CsRbS₄Sc₂ in P6̄m2 by HSE06 => theoretical E_g (direct) 3.541 eV
AlSiTe3 in C2/m, +1.5% biaxial strain in the (001) plane, other dimensions held by GW (G₀W₀@HSE06) => theoretical E_g (direct) 2.051 eV
As₃MgO₆Rb in R3 by r2SCAN+D3(BJ)-ATM => theoretical E_g (direct) 4.234 eV
BaCaOSe in P6₃mc, using the BaCaOS cell parameters by BEEF-vdW => theoretical E_g (direct) 3.250 eV
Sc2GaAl2N5 in R3m by HISS => theoretical E_g (direct) 3.345 eV
beryllium peroxide in Pa3̄, -1% (001) biaxial strain by B1WC => theoretical E_g (direct) 6.384 eV
HfO₈SrV₂ in P3̄m1 by GGA-PBEsol => theoretical E_g (direct) 3.129 eV
In₂RbSe₄Tl in P6̄m2, -1% (101̄0) biaxial strain by r²SCAN => theoretical E_g (direct) 1.430 eV